DFT results

intermetallic Cu₃AuIn₈ (P422) / hybrid DFT (HSE06) / calculated band gap Eg 0.00 eV
Sr3Sn2O7 (Cmcm), Cu substituting for Sn, 1 in 4 / r2SCAN+D3(BJ) / net magnetic moment of the simulation cell (spin only) 1 μB / maximum local spin moment 0.522 μB
CaPd7 (Fm-3m) / DFT (PBEsol) / DOS within ~0.4 eV of EF 1.158 states/eV per atom
hafnium tungsten silicide (Hf₂WSi₂) (P4/mbm), (100) face, 6.6 Å thick film / hybrid DFT (HSE06) / DOS within ~0.2 eV of EF 0.698 states/eV per atom
fergusonite YNbO₄, La-for-Y substitution (La_Y), 1 out of 8 / hybrid DFT (HSE06) / substitution energy E_sub 0.47 eV
Hf₂TaSe₄Te₂ (C2/m), free-standing 2D crystal, 1L nanosheet / r2SCAN+D3(BJ) / DOS within ~0.2 eV of EF 0.358 states/eV per atom
intermetallic MoAl, (100) slab, approximately 8 Å thick, with Si on the outermost Al sites / v2-sregTM / WF 4.22 eV
nickel platinum fluoride (Ni₂PtF₈), (001) slab, around 8 Å in thickness, indices relative to the ordered structure's axes / HISS (remark: not the ground state) / magnetic moment per atom 0.36 μ_B/atom